DFT results

GGA-PBEsol run on NaSbOSe (R3m) finished: average electron effective mass = 0.30 m_e